First-principles data

Task: estimate the PBEsol on HSE06 geometries result for the iron–phosphorus complex (Fe_Ga–P_N) in wurtzite gallium mononitride (charge -1, spin 2, about Cs symmetry, nucleus: P with 3 Ga at 2.20 Å and 1 Fe at 2.25 Å, part of the defect, 2.25 Å from the atom with the most spin) (remark: the isotropic part lacks core polarization; in a test radical the isotropic part was over 25% off the all-electron value).
Answer: isotropic ³¹P hyperfine coupling constant 68.1 MHz and ³¹P anisotropic hyperfine coupling constant b (A∥ = a + 2b) 6.09 MHz